LAK on r2SCAN geometries run on reduced-density amorphous InGaZnO4 (ρ = 5.24 g cm⁻³), O atom (bonded to 2 In and 1 Ga at 1.82 to 2.29 Å), quenched sample no. 3, free of defects (remark: such values missed their lab check; a learned potential made the glass) finished: C_Q(¹⁷O) = 3.99 MHz
RPBE ΔSCF on r2SCAN+rVV10 geometries run on gaseous butanal, C atom (bonded to 2 H and 2 C; C-C 1.52 Å), molecule in vacuo finished: binding energy Eb of the carbon 1s level with respect to the vacuum level on a scale anchored to one measured peak = 290.82 eV, C 1s core-level shift with respect to C bound to 4 H atoms in gaseous CH4 = -0.02 eV
r2SCAN-D4//ωB97X-D3(BJ) run on gaseous GeMe3(acac), name: (acetylacetonato)trimethylgermane (remark: not checked against measurements) finished: IP_vert = 8.18 eV, adiabatic ionization potential (cation consists of loosely bound fragments) = 7.24 eV
HSE06 (partly with r2SCAN force constants) + T-matrix and Boltzmann transport run on bromellite (BeO), Cr-for-Be substitution, charge state -1, 5 unpaired electrons, free-carrier scattering neglected, defect concentration 1 × 10²⁰ cm⁻³, directionally averaged (remark: the same calculation in r2SCAN missed its lab check on dopants that give free carriers; the defect's scattering is probably a little low; leaves out scattering by the defect's spin or reorientation) finished: lattice thermal conductivity at 300 K with defect scattering from force-constant changes only = 177 W m-1 K-1
r2SCAN+rVV10 run on polar orthorhombic (Pca21) HfO2 with Gd on 6.25% of the cation sites and compensating vacancies on 1.56% of the O sites, (111) film at -2% biaxial strain, one quasi-random Hf30Gd2O63 cell (remark: not checked against measurements) finished: orientationally averaged static dielectric constant, clamped cell = 20.3, film k value (static, out-of-plane, fixed strain) = 21.4, orientationally averaged ε∞ = 4.70, static dielectric constant along the long a axis at fixed strain = 18.0, ε22(0), electronic plus ionic, at fixed strain = 21.3, static dielectric constant along the polar c axis at fixed strain = 21.6
ωB97M-V//ωB97X-D3(BJ) run on gaseous Si(OH)(OtBu), name: (tert-butoxo)(hydroxo)silicon finished: ground-state multiplicity = 1
harmonic transition-state theory on rev-vdW-DF2 run on Ir(111) surface reaction step IrCl3(s) + AlH2(s) → AlH2Cl(s) + IrCl2(s), with (s) denoting an adsorbed surface species (remark: this method missed its lab check on barriers; a bond is so stretched that an adsorbate may be little more than its pieces; no saddle, as the path falls straight to the products) finished: log10 of the forward rate constant in site⁻¹ s⁻¹ at 200 °C and unit coverages = 10.3, log10 of the forward rate constant in site⁻¹ s⁻¹ at 300 °C and unit coverages = 10.9, log10 of the forward rate constant in site⁻¹ s⁻¹ at 400 °C and unit coverages = 11.2, 300 °C reverse rate constant per site at unit coverages, log10(k/s⁻¹) = -1.9
harmonic transition-state theory on optB88-vdW//rev-vdW-DF2 run on Ru(CO)4* → Ru(CO)3* + CO* on Ru(0001) precovered with 3.9 H atoms/nm², 1.02 nm² surface supercell (remark: the same calculation in rev-vdW-DF2 missed its lab check on clean surfaces' barriers; a ligand is bound by another atom than usual; an adsorbed state may be short-lived; the search may have missed a lower arrangement of the layer; an earlier saddle may be higher; may be too fast, as any rise to the separated fragments isn't counted) finished: log10 of the rate constant of the forward reaction in s⁻¹ at 200 °C = 11.8, log10 of the rate constant of the forward reaction in s⁻¹ at 300 °C = 12.1, log10 of the rate constant of the forward reaction in s⁻¹ at 400 °C = 12.4
scalar-relativistic LDA run on neon–phosphorus neutral-atom pair in isolation, lowest state found, classical two-body scattering using the repulsive portion of V(R), COM collision energy (remark: not checked against measurements) finished: transport cross section at 100 eV = 2.19 Å², transport cross section at 300 eV = 1.28 Å², transport cross section at 1000 eV = 0.543 Å², transport cross section at 3000 eV = 0.216 Å²
hybrid DFT (HSE06) run on β-Si3N4 (space group P63/m), interstitial Ta, charge -2, spin 1/2, about C1 symmetry, nucleus: N with 3 Si at 1.73 to 1.74 Å, 3.4 Å from the atom with the most spin (remark: a lower, rearranged state exists) finished: isotropic part of the nitrogen-14 hyperfine tensor = 3.00 MHz, axial part b of the ¹⁴N hyperfine interaction (A∥ = a_iso + 2b) = 0.61 MHz, ¹⁴N quadrupole coupling constant e²qQ/h = -2.39 MHz, EFG asymmetry parameter η = 0.11, N↑ − N↓ in the atom's Voronoi cell = 0.024 electrons, s-projected spin magnetization within the atom's PAW sphere = 0.001 electrons
ωB97X-D3(BJ) run on gaseous IrO, name: iridium monoxide (remark: a ground state's spin is unsure) finished: iridium–oxygen distance = 1.689 Å
ωB97M-V//ωB97X-D3(BJ) run on gas-phase conversion of TiCl4 to TiCl3I via protonolysis by HI with release of HCl (remark: this method missed its lab check on transition metals' reaction enthalpies) finished: enthalpy change of the reaction at 298 K = 14.6 kJ/mol, Gibbs free energy of reaction at 100 °C and 1 bar = 11.5 kJ/mol, Gibbs free energy of reaction at 200 °C and 1 bar = 11.0 kJ/mol, Gibbs free energy of reaction at 300 °C and 1 bar = 10.5 kJ/mol, Gibbs free energy of reaction at 400 °C and 1 bar = 10.1 kJ/mol